First-principles data

HISS gives interstitial W in alpha-aluminum(III) oxide (M_tot = 0 μ_B at q = 0, M_tot = 1 μ_B at q = -1) (remark: a lower electronic state was found; one charge is never the lowest (negative U); such values missed their lab check) an E_abs for electron photoemission to the conduction band from q = -1 (vertical) of 4.50 eV and a vertical emission energy for radiative hole capture at charge state -1 of 4.95 eV.
HISS gives B-site Al in hexagonal boron nitride (M_tot = 1 μ_B at q = -1, M_tot = 0 μ_B at q = -2) (remark: one charge is never the lowest (negative U); such values missed their lab check) an E_abs for electron photoemission to the conduction band from q = -2 (vertical) of 1.70 eV and a vertical emission energy for radiative hole capture at charge state -2 of 4.56 eV.
hybrid DFT (HSE06) gives Ni on Zr's site in monoclinic ZrO2 (P21/c) (net spin 2 μB at charge +2 and 1 μB at charge +1, in a metastable form at charge +1) (remark: the same atoms are lower as another defect; the host also self-traps holes; such energies were too low in their lab check) a vertical photoionization energy for hole emission from charge state +2 of 1.45 eV.
DD-r²SCAN predicts that Mg on Ti's site in anatase TiO2 (I41/amd) (net spin 1 μB at charge -1 and 0 μB at charge -2) (remark: one charge is never the lowest (negative U); the host also self-traps holes; such values missed their lab check) has a vertical photoionization energy for hole emission from charge state -1 of 2.75 eV.
hybrid DFT (HSE06) predicts that Hf-site Ti in zircon-type hafnium(IV) silicate (M_tot = 1 μ_B at q = -1, M_tot = 2 μ_B at q = -2) (remark: such energies were too low in their lab check) has an E_abs for electron photoemission to the conduction band from q = -2 (vertical) of 2.04 eV and a vertical emission energy for radiative hole capture at charge state -2 of 5.20 eV.
HISS predicts that Be-site B in wurtzite beryllium monoxide (M_tot = 0 μ_B at q = -1, M_tot = 1 μ_B at q = -2) (remark: it has rearranged away from the named sites; one charge is never the lowest (negative U); such values missed their lab check) has an E_abs for electron photoemission to the conduction band from q = -2 (vertical) of 4.04 eV and a vertical emission energy for radiative hole capture at charge state -2 of 6.81 eV.
hybrid DFT (HSE06) gives Sn-site Au in rutile tin(IV) oxide (M_tot = 0 μ_B at q = +1, M_tot = 1 μ_B at q = 0) (remark: such energies were too low in their lab check) an E_abs for electron photoemission to the conduction band from q = 0 (vertical) of 2.12 eV and a vertical emission energy for radiative hole capture at charge state 0 of 0.74 eV.
DD-r²SCAN predicts that Zr-site La next to a missing O atom in ordered Hf0.5Zr0.5O2 (No. 7) (at an O site coordinated by 1 Hf and 2 Zr (mean distance 2.11 Å), magnetic moment 0 μB in charge state -1 and 1 μB in charge state -2) (remark: one charge is never the lowest (negative U); such values missed their lab check) has an E_abs for electron photoemission to the conduction band from q = -2 (vertical) of 1.59 eV.
DFT (r2SCAN) gives O-site N in bixbyite diindium trioxide (No. 206) (M_tot = 1 μ_B at q = 0, M_tot = 0 μ_B at q = -1) (remark: such energies were too low in their lab check) an E_abs for electron photoemission to the conduction band from q = -1 (vertical) of 1.13 eV.
HISS predicts that Ge on Y's site in cubic Y2O3 (Ia-3) (on the Y site with 6 O neighbours at a mean 2.28 Å, net spin 0 μB at charge +1 and 1 μB at charge 0) (remark: one charge is never the lowest (negative U); such values missed their lab check) has an E_abs for electron photoemission to the conduction band from q = 0 (vertical) of 4.22 eV.
DFT (r2SCAN) predicts that O-site S in beta-gallium sesquioxide (No. 12) (O sublattice position coordinated by 3 Ga atoms, mean separation 1.91 Å, total spin magnetization 1 μB (charge state +3), 0 μB (charge state +2)) (remark: one charge is never the lowest (negative U); one charge would lose its carrier to a band; the host also self-traps holes; such energies were too low in their lab check) has a vertical photoionization energy for hole emission from charge state +3 of 0.87 eV.
DD-r²SCAN gives a missing S atom in cubic zinc monosulfide (M_tot = 1 μ_B at q = -1, M_tot = 0 μ_B at q = -2) (remark: such values missed their lab check) an E_abs for electron photoemission to the conduction band from q = -2 (vertical) of 1.15 eV and a vertical emission energy for radiative hole capture at charge state -2 of 2.79 eV.
DD-r²SCAN predicts that Mg-site Pd in rock-salt magnesium monoxide (M_tot = 1 μ_B at q = -1, M_tot = 0 μ_B at q = -2) (remark: such values missed their lab check) has an E_abs for electron photoemission to the conduction band from q = -2 (vertical) of 2.99 eV, a vertical emission energy for radiative hole capture at charge state -2 of 5.64 eV and a vertical photoionization energy for hole emission from charge state -1 of 8.62 eV.
HISS predicts that O-site F next to Hf-site In in monoclinic hafnium(IV) oxide (No. 14) (O sublattice position coordinated by 3 Hf atoms, mean separation 2.08 Å, total spin magnetization 1 μB (charge state +1), 0 μB (charge state 0)) (remark: the host also self-traps holes; such values missed their lab check) has a vertical photoionization energy for hole emission from charge state +1 of 2.30 eV.